Q: What does RPBE on rescaled r2SCAN geometries give for C_i in tungsten (Pm-3n) (in equilibrium with CH4 and H2 at 1 bar each, compound phases excluded) (remark: the same calculation in r2SCAN missed its lab check on heats of solution)?
A: The log₁₀ ceq (dissolved C atoms per host atom, T = 100 °C) is -32.5, the log₁₀ ceq (dissolved C atoms per host atom, T = 400 °C) is -15.4 and the log₁₀ ceq (dissolved C atoms per host atom, T = 800 °C) is -7.3.